According to r²SCAN+rVV10, octamethylcyclotetrasiloxane adsorbed on bare Cu(111) (coverage 0.67 per nm², intact) has a surface deformation energy of 0.00 eV, an adsorbate distortion energy of 0.04 eV, an E_int between the deformed adsorbate and surface of -0.98 eV and a change in nonlocal dispersion energy on adsorption of -0.74 eV.

At the ωB97X-D3(BJ) level, gaseous SnH3(tBu) (name: (tert-butyl)trihydridotin) shows a Sn–H distance (center to ligand) of 1.709 angstrom, a Sn–C distance (center to ligand) of 2.149 angstrom, an angle subtended at Sn by C and H of 110 ° and an angle between two Sn–H bonds of 109 °.

According to DFT-r2SCAN, a Ga atom (with a share of the trapped electrons; neighbours O at 1.85, 1.87 and 1.90 Å; nearest metal In at 2.57 Å; 3.33 Å from the defect) at interstitial H (charge -1; as a hydroxyl; nearest metals Ga at 2.4 Å, Ga at 2.5 Å, Zn at 2.6 Å, Zn at 2.7 Å and In at 2.8 Å) in amorphous In-Ga-Zn oxide (In:Ga:Zn = 1:3:2) (remark: a learned potential made the glass; metals trap two of the electrons, and in HSE06 such forms are almost never as stable as charge +1) has a gain ΔN_s in sphere-integrated s-state occupation, referenced to the same atom in the defect-free system of 0.08.

At the DFT-HSE06 level, Ge on Zr's site in monoclinic ZrO2 (P21/c) (charge -1, spin 1/2, about C1 symmetry, nucleus: O with 3 Zr at 2.10 to 2.20 Å, 2.47 Å from the atom with the most spin) (remark: this charge is never the stable one) shows a principal component of A(¹⁷O) with the smallest absolute value of -26.3 MHz, a ¹⁷O A-tensor eigenvalue of intermediate magnitude of -26.4 MHz, a largest-magnitude principal value of the ¹⁷O hyperfine tensor of -49.3 MHz and a core-polarisation term of the isotropic ¹⁷O HFCC of 5.77 MHz.